First-principles data

formula & space group & functional & remark & result \\
\hline
tetragonal NaO$_{2}$Rb$_{5}$Te & P4/mmm & DFT-PBEsol & doubtful & direction-averaged hole mass m$_{h}$ (harmonic mean) 2.245 m_0 \\
rhombohedral H$_{2}$KPtRb & R3m & DFT-r2SCAN & doubtful & direction-averaged hole mass m$_{h}$ (harmonic mean) 9.255 m_0 \\
tetragonal Ca$_{2}$Cl$_{2}$FH & P$\bar{4}$m2 & optPBE-vdW & - & direction-averaged hole mass m$_{h}$ (harmonic mean) 1.476 m_0; Hill-averaged shear modulus G$_{H}$ 26.46 GPa; Young's modulus (Voigt–Reuss–Hill average) 67.34 GPa; elastic constant C$_{11}$ 96.27 GPa; elastic constant C$_{12}$ 29.01 GPa \\
hexagonal Ba$_{3}$O$_{18}$Pb$_{3}$Sr$_{2}$Ta$_{4}$ & P$\bar{6}$ & DFT-PBEsol & - & direction-averaged hole mass m$_{h}$ (harmonic mean) 4.958 m_0; Hill-averaged shear modulus G$_{H}$ 24.24 GPa; Young's modulus (Voigt–Reuss–Hill average) 66.72 GPa; highest phonon frequency at q = 0 for the cell used in the calculation 803.2 cm⁻¹; mixing enthalpy with respect to P63/m Ba$_{3}$SrTa$_{2}$O$_{9}$ and P63/m Pb$_{3}$SrTa$_{2}$O$_{9}$ 3.641 meV atom⁻¹; Hill-averaged Poisson ratio 0.376 \\
K2NaInI4 & P2/m & DFT (LDA) & - & direction-averaged hole mass m$_{h}$ (harmonic mean) 0.992 m_0 \\
triclinic AsAu$_{2}$InSe$_{4}$ & P1 & DFT-PBEsol & - & direction-averaged hole mass m$_{h}$ (harmonic mean) 0.618 m_0 \\
GaAlIn2Se4 & No. 1 & PBEsol+D3(BJ) & - & direction-averaged hole mass m$_{h}$ (harmonic mean) 0.514 m_0 \\
triclinic Au$_{4}$Mg$_{2}$S$_{7}$Se & P1 & optPBE-vdW & doubtful & direction-averaged hole mass m$_{h}$ (harmonic mean) 1.054 m_0 \\
rhombohedral CsNO$_{3}$ & R32 & MS-B86bl & doubtful & direction-averaged hole mass m$_{h}$ (harmonic mean) 8.910 m_0 \\
rhombohedral GeS$_{4}$SbSc & R3m & rVV10 & - & direction-averaged hole mass m$_{h}$ (harmonic mean) 0.453 m_0; Hill-averaged shear modulus G$_{H}$ 23.27 GPa; Young's modulus (Voigt–Reuss–Hill average) 58.33 GPa; elastic constant C$_{11}$ 93.30 GPa; elastic constant C$_{12}$ 32.65 GPa \\
rhombohedral Ba$_{2}$CuIO$_{2}$ & R$\bar{3}$m & DFT-r2SCAN & doubtful & direction-averaged hole mass m$_{h}$ (harmonic mean) 5.647 m_0 \\
monoclinic HgMgS$_{2}$ & C2/m & DFT-r2SCAN & doubtful & direction-averaged hole mass m$_{h}$ (harmonic mean) 0.705 m_0 \\